| Compound | Space group | System | Theory | Remark | Result |
|---|---|---|---|---|---|
| monoclinic arsenic triselenide | P21/c | nitrogen dopant on a selenium site, 4e position, CN = 2 (As), average neighbour distance 2.41 Å | r²SCAN+rVV10 with HSE06 band edges | a further charge may be stable; this method missed its lab check | highest stable charge q 1 e; minimum stable charge q_min -1 e |
| a-TiO2 | - | reaction Ti-O + HF → Ti-F + H-O of one molecule with one Ti-O bond, pre-reaction complex at one 1.78 Å bond chosen for a low-energy transition state, attacked Ti bonded to 5 O, leaving O bonded to 2 Ti, Ti–O–Ti angle 131° | r²SCAN+rVV10 | a learned potential made the glass; other bonds change too | net Bader charge of the titanium atom under attack 2.30 e; Bader charge of the leaving oxygen -1.13 e; atoms-in-molecules (AIM) net charge of the molecule's fluorine -0.80 e; AIM charge on the hydrogen atom being transferred 0.75 e |